Computed values

r2SCAN gives ThBe2F8 (I-4m2) a D_calc of 4.51 g/cm3, a formation energy with respect to competing phases of 56 meV per atom and a cohesive energy per atom of 5.74 eV atom⁻¹. r2SCAN gives AlRu2Sb (Fm-3m) a D_calc of 9.80 g/cm3, a formation energy with respect to competing phases of 100 meV per atom, a cohesive energy per atom of 5.05 eV atom⁻¹ and a DOS at EF of 0.09 per eV per atom. r2SCAN+rVV10 gives Ag3SbI6 (R3) a D_calc of 5.38 g/cm3, a formation energy with respect to competing phases of 36 meV per atom and a cohesive energy per atom of 2.37 eV atom⁻¹. r2SCAN+D4 gives Lu2CN2Br4 (C2/m) a D_calc of 5.13 g/cm3 and a formation energy with respect to competing phases of 59 meV per atom. r2SCAN predicts that SnZrPo (P4/nmm) has a D_calc of 8.95 g/cm3, a formation energy with respect to competing phases of 0 meV per atom, a cohesive energy per atom of 4.31 eV atom⁻¹ and a DOS at EF of 0.18 per eV per atom. r2SCAN+rVV10 predicts that Ca3RuC4N4 (P-1) has a D_calc of 3.01 g/cm3 and a cohesive energy per atom of 5.92 eV atom⁻¹. PBE predicts that ZnPdBa2 (Amm2) has a D_calc of 5.36 g/cm3, a formation energy with respect to competing phases of -24 meV per atom, a cohesive energy per atom of 2.56 eV atom⁻¹ and a DOS at EF of 0.73 per eV per atom. PBE predicts that BaSi3 (P63/mmc) has a D_calc of 3.94 g/cm3, a formation energy with respect to competing phases of 59 meV per atom, a cohesive energy per atom of 4.11 eV atom⁻¹ and a DOS at EF of 0.37 per eV per atom. r2SCAN predicts that Bi2I4O13 (P212121) has a D_calc of 6.22 g/cm3, a formation energy with respect to competing phases of -7 meV per atom and a cohesive energy per atom of 3.06 eV atom⁻¹. r2SCAN predicts that TlSO3Cl (P-3m1) has a D_calc of 3.44 g/cm3, a formation energy with respect to competing phases of 62 meV per atom and a cohesive energy per atom of 3.63 eV atom⁻¹. r2SCAN gives AuLiC2 (P-6m2) a D_calc of 5.86 g/cm3, a formation energy with respect to competing phases of 449 meV per atom and a cohesive energy per atom of 4.87 eV atom⁻¹. r2SCAN+rVV10 predicts that Pt2H (R3m) has a D_calc of 18.82 g/cm3, a formation energy with respect to competing phases of 98 meV per atom, a cohesive energy per atom of 4.76 eV atom⁻¹ and a DOS at EF of 0.51 per eV per atom. r2SCAN predicts that beta-strontium disilicide (I41/amd) has a D_calc of 3.49 g/cm3, a formation energy with respect to competing phases of 11 meV per atom, a cohesive energy per atom of 4.12 eV atom⁻¹ and a DOS at EF of 0.28 per eV per atom. When SrSi2 (I41/amd) is measured, the density is 3.51 g/cm³ (α-ThSi2 type, high-pressure high-temperature synthesised form, X-ray diffraction). r2SCAN gives barium metaborate (P21/c) a D_calc of 3.74 g/cm3 and a cohesive energy per atom of 6.57 eV atom⁻¹. In experiments on BaB2O4 (β, R3c), the density is 3.849 g/cm³. PBEsol predicts that Cu2LiNaO4 (P-1) has a D_calc of 4.38 g/cm3. r2SCAN+rVV10 predicts that BaI3Br3 (Fmm2) has a D_calc of 4.40 g/cm3 and a cohesive energy per atom of 2.59 eV atom⁻¹. r2SCAN+rVV10 predicts that AuBaSb (P-6m2) has a D_calc of 8.20 g/cm3, a formation energy with respect to competing phases of 19 meV per atom, a cohesive energy per atom of 3.99 eV atom⁻¹ and a DOS at EF of 0.12 per eV per atom. r2SCAN predicts that Na2KB3O6 (Cc) (ISPIN = 1) has a D_calc of 2.46 g/cm3 and a cohesive energy per atom of 5.65 eV atom⁻¹. r2SCAN gives NaTl-type ZnLi a D_calc of 4.24 g/cm3, a formation energy with respect to competing phases of -21 meV per atom, a cohesive energy per atom of 1.73 eV atom⁻¹ and a DOS at EF of 0.29 per eV per atom. r2SCAN gives Zn2CuYO4 (P-3m1) a D_calc of 5.38 g/cm3, a formation energy with respect to competing phases of 40 meV per atom and a cohesive energy per atom of 4.87 eV atom⁻¹. PBEsol gives Sc3LiO4 (Pm-3m) a D_calc of 4.20 g/cm3 and a DOS at EF of 0.20 per eV per atom. r2SCAN+rVV10 gives MnMgCl6 (R3) a D_calc of 2.66 g/cm3, a formation energy with respect to competing phases of -22 meV per atom and a cohesive energy per atom of 3.24 eV atom⁻¹. r2SCAN+rVV10 predicts that BSeBr (P21/c) has a D_calc of 3.73 g/cm3, a formation energy with respect to competing phases of 54 meV per atom and a cohesive energy per atom of 3.80 eV atom⁻¹. r2SCAN+D4 gives H4BIO4 (P21) a D_calc of 2.57 g/cm3 and a formation energy with respect to competing phases of 51 meV per atom.